reaction Ir(EtCp)(chd)* → Ir(cyclo[C(CHCH3)CHCHCHCH])(chd)* + H* on Ir(111) precovered with 5.6 CO per nm², 1.61 nm² cell, chd: 1,3-cyclohexadiene by rev-vdW-DF2 (remark: this method missed its lab check on clean surfaces' barriers; any barrier to entering the layer is left out) => energy of the transition state relative to the gas-phase reactant -0.42 eV
surface reaction NH3* → NH2* + H* over Mo(321) in the presence of 1.8 adsorbed acac groups per nm², 1.67 nm² cell, acac: acetylacetonate by rev-vdW-DF2 (remark: this method missed its lab check on clean surfaces' barriers; the layer has a lower arrangement that the search missed; any barrier to entering the layer is left out) => energy of the transition state relative to the gas-phase reactant -0.50 eV
*N2H4 → *NH2NH + *H on Ru(0001) predosed with chlorine to 5.9 atoms nm⁻², slab area 1.02 × 10⁻¹⁴ cm² per cell by rev-vdW-DF2 (remark: this method missed its lab check on clean surfaces' barriers; any barrier to entering the layer is left out) => energy of the transition state relative to the gas-phase reactant -0.64 eV
surface reaction HCOOH(ads) → CHOH(ads) + O(ads) on Cp-covered Rh(111) (1.3 Cp nm⁻²), slab area 1.57 × 10⁻¹⁴ cm² per cell by r2SCAN+rVV10//rev-vdW-DF2 (remark: the same calculation in rev-vdW-DF2 missed its lab check on clean surfaces' barriers; any barrier to entering the layer is left out; the slab's lower magnetic state isn't used) => energy of the transition state relative to the gas-phase reactant 0.07 eV